Simulation summary

1. LaGa2Ge2 (I4/mmm): r2SCAN number of 4p electrons per gallium atom in filled states 2.1, Ga 4p-band center vs. EF (occupied states) -4.21 eV, number of 4s electrons per germanium atom in filled states 1.4, Ge 4s-band center vs. EF (occupied states) -8.36 eV, number of 4p electrons per germanium atom in filled states 2.6, Ge 4p-band center vs. EF (occupied states) -3.29 eV
2. Er5Ni2In4 (Pbam): r2SCAN number of 5d electrons per erbium atom in filled states 2.2, Er 5d-band center vs. EF (occupied states) -2.16 eV, number of 3d electrons per nickel atom in filled states 8.9, Ni 3d-band center vs. EF (occupied states) -1.98 eV, number of 5s electrons per indium atom in filled states 1.1, In 5s-band center vs. EF (occupied states) -5.97 eV
3. ScCrIr4Ga2 (P4/mmm): r2SCAN number of 4s electrons per gallium atom in filled states 1.2, Ga 4s-band center vs. EF (occupied states) -7.63 eV, number of 4p electrons per gallium atom in filled states 2.4, Ga 4p-band center vs. EF (occupied states) -4.29 eV
4. Ti4GeBi2 (I4/mcm): r2SCAN number of 3d electrons per titanium atom in filled states 3.0, Ti 3d-band center vs. EF (occupied states) -1.44 eV, number of 4s electrons per germanium atom in filled states 1.3, Ge 4s-band center vs. EF (occupied states) -9.60 eV, number of 4p electrons per germanium atom in filled states 3.1, Ge 4p-band center vs. EF (occupied states) -3.78 eV
5. Zr2Pt2In (P4/mbm): r2SCAN number of 4d electrons per zirconium atom in filled states 3.0, Zr 4d-band center vs. EF (occupied states) -2.87 eV, number of 5d electrons per platinum atom in filled states 8.9, Pt 5d-band center vs. EF (occupied states) -4.02 eV, number of 5s electrons per indium atom in filled states 1.2, In 5s-band center vs. EF (occupied states) -6.16 eV
6. Rb2CuBr2Cl2 (Cmce): r2SCAN+U+rVV10 number of 4p electrons per rubidium atom in filled states 6.0, centre of gravity of the occupied Rb 4p states with respect to the top of the valence band -9.16 eV, number of 3d electrons per copper atom in filled states 9.4, centre of gravity of the occupied Cu 3d states with respect to the top of the valence band -3.35 eV, number of 4p electrons per bromine atom in filled states 5.6, centre of gravity of the occupied Br 4p states with respect to the top of the valence band -1.19 eV
7. Pd3AuSn2 (Pmc2_1): r2SCAN number of 4d electrons per palladium atom in filled states 9.4, Pd 4d-band center vs. EF (occupied states) -3.24 eV, number of 5d electrons per gold atom in filled states 9.7, Au 5d-band center vs. EF (occupied states) -5.09 eV, number of 5s electrons per tin atom in filled states 1.4, Sn 5s-band center vs. EF (occupied states) -8.24 eV
8. Ag14ZnSi (Amm2): r2SCAN number of 4d electrons per silver atom in filled states 9.9, Ag 4d-band center vs. EF (occupied states) -4.85 eV, number of 3d electrons per zinc atom in filled states 10, Zn 3d-band center vs. EF (occupied states) -7.71 eV, number of 3p electrons per silicon atom in filled states 3.3, Si 3p-band center vs. EF (occupied states) -3.49 eV
9. Bi2GeO5 (C2/c): r2SCAN number of 6s electrons per bismuth atom in filled states 1.8, centre of gravity of the occupied Bi 6s states with respect to the top of the valence band -8.04 eV, number of 6p electrons per bismuth atom in filled states 1.3, centre of gravity of the occupied Bi 6p states with respect to the top of the valence band -3.76 eV, number of 4s electrons per germanium atom in filled states 0.5, centre of gravity of the occupied Ge 4s states with respect to the top of the valence band -7.17 eV
10. FeCo3Ge (Cmcm): r2SCAN number of 3d electrons per iron atom in filled states 6.6, Fe 3d-band center vs. EF (occupied states) -3.50 eV, number of 3d electrons per cobalt atom in filled states 7.9, Co 3d-band center vs. EF (occupied states) -2.69 eV, number of 4s electrons per germanium atom in filled states 1.4, Ge 4s-band center vs. EF (occupied states) -10.32 eV
11. TaMnRuSi (F-43m): r2SCAN number of 5d electrons per tantalum atom in filled states 3.9, Ta 5d-band center vs. EF (occupied states) -3.64 eV, number of 3d electrons per manganese atom in filled states 6.1, Mn 3d-band center vs. EF (occupied states) -1.64 eV, number of 4d electrons per ruthenium atom in filled states 7.4, Ru 4d-band center vs. EF (occupied states) -3.59 eV
12. ZrTiCN (R3m): r2SCAN number of 2p electrons per nitrogen atom in filled states 4.2, N 2p-band center vs. EF (occupied states) -4.84 eV